Simulation summary

Compound & System & Method & Remark & Isotropic hyperfine coupling constant A$_{iso}$ of the 67Zn nucleus with the most spin density, charge state +1 [MHz] \\
\hline
V_O defect in the vicinity of the interface between a-Al$_2$O$_3$ and the (11-20) surface of ZnO & at a depth of 0.5 Å in the ZnO from interface 1, with 1 Al + 3 Zn as nearest neighbors & HSE & one site in one model; this method missed its lab check & 199.7 \\